Calculated properties

At the harmonic phonons (r²SCAN+U, with PBEsol+U's Born charges) level, Bi2CuO4 (P4/ncc) shows a lowest optical phonon frequency at Γ from r2SCAN+U (negative if imaginary) of 40 cm-1, an average vibrational frequency from r2SCAN with a Hubbard U correction of 286 cm-1, a r2SCAN+U ZPE of 53.2 meV per atom, a highest r2SCAN+U phonon frequency of 594 cm-1 and a harmonic volumetric phonon heat capacity ρc_v at 298 K calculated with r²SCAN+U of 2.27 MJ/(m³·K).
At the r²SCAN+U, harmonic level, NiAu3O6 (P3_121, #152) shows a lowest optical phonon frequency at Γ from r2SCAN+U (negative if imaginary) of 37 cm-1, an ω_max(Γ) (r2SCAN+U, no LO-TO splitting) of 613 cm-1, a lowest phonon frequency at cell-doubling wave vectors (r2SCAN+U, negative if imaginary) of 23 cm-1, a wavenumber of the largest imaginary mode at the r²SCAN+U level (written as negative, 0 if absent) of 0 cm-1, a highest r2SCAN+U phonon frequency of 634 cm-1 and an average vibrational frequency from r2SCAN with a Hubbard U correction of 373 cm-1.
According to harmonic phonons (r²SCAN+U, with PBEsol+U's Born charges), MgCoCr4O8 (F-43m, #216) has a lowest optical phonon frequency at Γ from r2SCAN+U (negative if imaginary) of 198 cm-1, an ω_max(Γ) (r2SCAN+U, no LO-TO splitting) of 685 cm-1, a lowest phonon frequency at cell-doubling wave vectors (r2SCAN+U, negative if imaginary) of 110 cm-1, a wavenumber of the largest imaginary mode at the r²SCAN+U level (written as negative, 0 if absent) of 0 cm-1, a highest r2SCAN+U phonon frequency of 703 cm-1 and an average vibrational frequency from r2SCAN with a Hubbard U correction of 414 cm-1.
According to r²SCAN+U, harmonic, Mg3WO6 (Pc, #7) has a lowest optical phonon frequency at Γ from r2SCAN+U (negative if imaginary) of 89 cm-1, an ω_max(Γ) (r2SCAN+U, no LO-TO splitting) of 825 cm-1, a lowest phonon frequency at cell-doubling wave vectors (r2SCAN+U, negative if imaginary) of 74 cm-1, a wavenumber of the largest imaginary mode at the r²SCAN+U level (written as negative, 0 if absent) of 0 cm-1, a highest r2SCAN+U phonon frequency of 838 cm-1 and an average vibrational frequency from r2SCAN with a Hubbard U correction of 388 cm-1.
At the harmonic phonons (r²SCAN+U, with PBEsol+U's Born charges) level, CuAlF5 (C2/c, #15) shows a lowest optical phonon frequency at Γ from r2SCAN+U (negative if imaginary) of 39 cm-1, an ω_max(Γ) (r2SCAN+U, no LO-TO splitting) of 659 cm-1, a lowest phonon frequency at cell-doubling wave vectors (r2SCAN+U, negative if imaginary) of 58 cm-1, a wavenumber of the largest imaginary mode at the r²SCAN+U level (written as negative, 0 if absent) of 0 cm-1, a highest r2SCAN+U phonon frequency of 790 cm-1 and an average vibrational frequency from r2SCAN with a Hubbard U correction of 335 cm-1.
According to r²SCAN+U, harmonic, Lu3BiMo2O12 (P2/c) (element: Bi) has a lowest optical phonon frequency at Γ from r2SCAN+U (negative if imaginary) of -13 cm-1, an ω_max(Γ) (r2SCAN+U, no LO-TO splitting) of 804 cm-1, a lowest phonon frequency at cell-doubling wave vectors (r2SCAN+U, negative if imaginary) of -27 cm-1, a wavenumber of the largest imaginary mode at the r²SCAN+U level (written as negative, 0 if absent) of -27 cm-1 and a highest r2SCAN+U phonon frequency of 822 cm-1.
According to harmonic phonons (r²SCAN+U, with PBEsol+U's Born charges), CuNi4O5 (C2/m) has a lowest optical phonon frequency at Γ from r2SCAN+U (negative if imaginary) of 184 cm-1, an ω_max(Γ) (r2SCAN+U, no LO-TO splitting) of 513 cm-1, a lowest phonon frequency at cell-doubling wave vectors (r2SCAN+U, negative if imaginary) of -236 cm-1, a wavenumber of the largest imaginary mode at the r²SCAN+U level (written as negative, 0 if absent) of -243 cm-1 and a highest r2SCAN+U phonon frequency of 571 cm-1.
According to r²SCAN+U, harmonic, AlVO4 (aluminum vanadate) (P-1, #2) (element: V) has a lowest optical phonon frequency at Γ from r2SCAN+U (negative if imaginary) of 100 cm-1, an ω_max(Γ) (r2SCAN+U, no LO-TO splitting) of 1057 cm-1, a lowest phonon frequency at cell-doubling wave vectors (r2SCAN+U, negative if imaginary) of 63 cm-1, a wavenumber of the largest imaginary mode at the r²SCAN+U level (written as negative, 0 if absent) of 0 cm-1, a highest r2SCAN+U phonon frequency of 1083 cm-1 and an average vibrational frequency from r2SCAN with a Hubbard U correction of 458 cm-1.
At the harmonic phonons (r²SCAN+U, with PBEsol+U's Born charges) level, Na2NiHfO4 (P2/m) shows a lowest optical phonon frequency at Γ from r2SCAN+U (negative if imaginary) of 121 cm-1, an ω_max(Γ) (r2SCAN+U, no LO-TO splitting) of 625 cm-1, a lowest phonon frequency at cell-doubling wave vectors (r2SCAN+U, negative if imaginary) of 59 cm-1, a wavenumber of the largest imaginary mode at the r²SCAN+U level (written as negative, 0 if absent) of 0 cm-1, a highest r2SCAN+U phonon frequency of 644 cm-1 and an average vibrational frequency from r2SCAN with a Hubbard U correction of 312 cm-1.
At the r²SCAN+U, harmonic level, Cu3Ta7O19 (P6_3/m, #176) shows a lowest optical phonon frequency at Γ from r2SCAN+U (negative if imaginary) of -5 cm-1, a lowest phonon frequency at cell-doubling wave vectors (r2SCAN+U, negative if imaginary) of -5 cm-1 and a wavenumber of the largest imaginary mode at the r²SCAN+U level (written as negative, 0 if absent) of -26 cm-1.
At the harmonic phonons (r²SCAN+U+rVV10, with PBEsol+U's Born charges) level, KCoO2 (I-42d, #122) shows a lowest optical phonon frequency at Γ from r2SCAN+U (negative if imaginary) of 116 cm-1, an ω_max(Γ) (r2SCAN+U, no LO-TO splitting) of 717 cm-1, a lowest phonon frequency at cell-doubling wave vectors (r2SCAN+U, negative if imaginary) of 20 cm-1, a wavenumber of the largest imaginary mode at the r²SCAN+U level (written as negative, 0 if absent) of 0 cm-1, a highest r2SCAN+U phonon frequency of 729 cm-1 and an average vibrational frequency from r2SCAN with a Hubbard U correction of 282 cm-1.